First-principles data

1. Ge(100)(2×1) with 0.5 ML OH and 0.5 ML H paired on each dimer, with OH confined to one side of the row, Cl atom (in ClF, which has no bond to the surface; bonded to F) of reacted ClF3 (split into ClF (with no bond to the surface) and 2 × F (on Ge)), adsorbate coverage of 0.78 per nm²: r²SCAN+rVV10 (remark: other products may be lower) internuclear distance of the chlorine-fluorine bond 1.68 angstrom, vertical distance above the highest heavy atom of the adsorbate-free surface 0.8 angstrom